With PBEsol, we obtain for ordered Mo₃Sb₀.₅As₀.₅ (#200) a near-Fermi-level density of states (DOS, window half-width ≈ 0.4 eV) of 0.691 states/eV per atom, an isotropic shear modulus μ (Hill approximation) of 99.77 GPa, an E_Hill of 263.2 GPa, a maximum zone-centre vibrational frequency of the computational cell of 264.3 1/cm, a mixing enthalpy with respect to Pm3̄n Mo₃As and Pm3̄n Mo₃Sb of 21.64 meV per atom and a ν_H of 0.319.